Simulation summary

r2SCAN+rVV10 gives AsF₃ (R3m) a volume of 16 Å³/atom. r2SCAN+U+rVV10 gives CoAl3O4F4 (Pmm2) a volume of 10 Å³/atom. r2SCAN+U+rVV10 predicts that CrSn₂O₆ (P-31m) has a volume of 11 Å³/atom. HSE06 hybrid DFT gives Sb5O7F9 (P1) a volume of 16 Å³/atom. r2SCAN meta-GGA predicts that Li₅N (P4₂/mnm) has a volume of 16 Å³/atom. HSE06+D3 predicts that (C2H5ON)(As4O6) (P-1) has a volume of 13 Å³/atom. r2SCAN meta-GGA predicts that Ca₂RhSi (P2₁/c) has a volume of 23 Å³/atom. r2SCAN meta-GGA predicts that Ba₂AgTaO₅ (Cmcm) has a volume of 16 Å³/atom. r2SCAN meta-GGA gives ZnGaN2 (R-3m) a volume of 12 Å³/atom. r2SCAN+rVV10 predicts that Sc2TiSnO6 (R-3) has a volume of 14 Å³/atom. r2SCAN meta-GGA gives Sc₂TiSi (P4₂/n) a volume of 20 Å³/atom. r2SCAN+rVV10 gives Mo₃Bi (P-3m1) a volume of 20 Å³/atom. r2SCAN+rVV10 predicts that CrRuO₅ (Immm) has a volume of 11 Å³/atom. r2SCAN+U+rVV10 gives AuCr₂SbO₄ (P3) a volume of 14 Å³/atom. r2SCAN meta-GGA gives AuBO₂ (I-4m2) a volume of 10 Å³/atom. r2SCAN+rVV10 predicts that PdGa₂Se₄ (I-42d) has a volume of 26 Å³/atom.